We ran r2SCAN+rVV10//rev-vdW-DF2 on the reaction Ti(N(CH3)2)4* → Ti(N(CH3)2)3* + N(CH3)2* on Al-terminated Al3Ti(110) (remark: the same calculation in rev-vdW-DF2 missed its lab check; the barrier may be too low, as DFT didn't follow the whole path) and found that its Ea from the adsorbed reactant is 0.55 eV and its saddle-point energy with respect to the gaseous reactant is -1.16 eV.
We ran optB88-vdW//rev-vdW-DF2 on bond cleavage in Mo(NH3)Cl2* yielding Mo(NH3)Cl* and Cl* on the Mo/N-terminated (001) facet of β-phase Mo2N (remark: the same calculation in rev-vdW-DF2 missed its lab check) and found that its Ea from the adsorbed reactant is 0.45 eV.
We ran rev-vdW-DF2 on the reaction Si2Cl6* → SiCl2SiCl3* + Cl* on Ni-terminated δ-Ni2Si(100) (axes b < a < c) (remark: this method missed its lab check; the saddle is mainly another motion than the bond's breaking) and found that its Ea from the adsorbed reactant is 0.27 eV and its saddle-point energy with respect to the gaseous reactant is -0.83 eV.
When the dissociation step HCp(ad) → Cp(ad) + H(ad) on the Co/Si termination of CoSi(100) is calculated with rev-vdW-DF2 (remark: this method missed its lab check), the Ea from the adsorbed reactant is 0.67 eV and the saddle-point energy with respect to the gaseous reactant is -0.90 eV.
When the dissociation of adsorbed Hacac into adsorbed acac and H on Ir(111) (Hacac: acetylacetone (enol), acac: acetylacetonate) is calculated with rev-vdW-DF2 (remark: this method missed its lab check), the Ea from the adsorbed reactant is 0.50 eV and the saddle-point energy with respect to the gaseous reactant is -1.00 eV.
When CH3OH* → CH2OH* + H* on Cp-precovered Mo(110) (2.3 Cp/nm²) (cell cross-section 1.75 nm^2) is calculated with RPBE//rev-vdW-DF2 (remark: the reactant is unbound in this method, so this means little), the Ea from the adsorbed reactant is 0.94 eV.
When CCHCHC(C)CHC* → CCHCHCCHC* + C* on Rh(111) is calculated with optB88-vdW//rev-vdW-DF2 (remark: the same calculation in rev-vdW-DF2 missed its lab check; the saddle has no imaginary mode on a rigid slab; the barrier may be too low, as DFT didn't follow the whole path), the Ea from the adsorbed reactant is 1.19 eV.
We ran RPBE//rev-vdW-DF2 on the elementary step CH3OH* → CH3* + OH* on Si-terminated PtSi(011) (b < a < c setting) and found that its Ea from the adsorbed reactant is 0.75 eV and its saddle-point energy with respect to the gaseous reactant is 0.50 eV.
We ran optB88-vdW//rev-vdW-DF2 on the reaction Ru(CH3NC(CH3)NCH2)(Me-amd)(CO)2* → Ru(Me-amd)(CO)2* + CH3NC(CH3)NCH2* on Ru(10-15) (Me-amd: N,N'-dimethylacetamidinate) (remark: the same calculation in rev-vdW-DF2 missed its lab check; further bonds break past the saddle) and found that its Ea from the adsorbed reactant is 0.36 eV.
We ran r2SCAN+rVV10//rev-vdW-DF2 on TaNF3* decomposition to TaF3* + N* on the N termination of ε-TaN(10-11) (remark: the same calculation in rev-vdW-DF2 missed its lab check) and found that its Ea from the adsorbed reactant is 4.24 eV.
We ran optB88-vdW//rev-vdW-DF2 on the elementary step CH3CHC* → CH2CHC* + H* over the silicon-terminated (021) facet of C49-phase TiSi2 (axis convention a < c < b) (remark: the same calculation in rev-vdW-DF2 missed its lab check) and found that its Ea from the adsorbed reactant is 0.94 eV.
When the reaction CH2C* → CHC* + H* on Al/Ir-terminated IrAl(110) is calculated with rev-vdW-DF2 (remark: this method missed its lab check), the Ea from the adsorbed reactant is 1.06 eV.
We ran rev-vdW-DF2 on SiCl2I2(ads) → SiClI2(ads) + Cl(ads) on Si-terminated tetragonal WSi2(112) (remark: this method missed its lab check; an adsorbate has partly split; further bonds break past the saddle) and found that its Ea from the adsorbed reactant is 0.84 eV.
When the surface reaction CH3NCH2_ads → CH2NCH2_ads + H_ads on CoAl(110), Al/Co termination is calculated with r2SCAN+rVV10//rev-vdW-DF2 (remark: the same calculation in rev-vdW-DF2 missed its lab check; the slab's lower magnetic state isn't used), the Ea from the adsorbed reactant is 0.81 eV and the saddle-point energy with respect to the gaseous reactant is -1.55 eV.
When the reaction C2H5* → CH3* + CH2* on Si-terminated hexagonal MoSi2(10-11) is calculated with r2SCAN+rVV10//rev-vdW-DF2 (remark: the same calculation in rev-vdW-DF2 missed its lab check), the Ea from the adsorbed reactant is 2.18 eV.
We ran r2SCAN+rVV10//rev-vdW-DF2 on the surface reaction TiNF2_ads → TiNF_ads + F_ads on TiN(100), N/Ti termination (remark: the same calculation in rev-vdW-DF2 missed its lab check) and found that its Ea from the adsorbed reactant is 2.16 eV.